Simulation summary

Formula, Space group, Case, Functional, Result
ordered LaRu2Al0.5In1.5B, I4mm, -, r²SCAN, D_calc 8.140 g/cm3; average nearest-neighbor distance ⟨d_NN⟩ 2.446 Å; lattice parameter a 6.061 Å; c lattice constant 11.94 Å; average distance from Al to its 6 nearest neighbors 2.664 Å; average distance from In to its 6 nearest neighbors 2.799 Å
ScPd4As2, P42/mnm, "Pb substituting for As, 1 in 8", HSE, DOS within ~0.4 eV of E_F 0.418 states/eV per atom